MgCdSeS (#156) | r²SCAN+rVV10 | G: 17 GPa | elastic modulus (E): 45 GPa
NbMn2NiP2 (#26) | r²SCAN | G: 87 GPa | elastic modulus (E): 219 GPa
Tc4Co11Ge5 (#166) | r²SCAN | G: 80 GPa | elastic modulus (E): 213 GPa
Na2Ca2Ta3O10 (I4/mmm) | r²SCAN | G: 58 GPa | elastic modulus (E): 153 GPa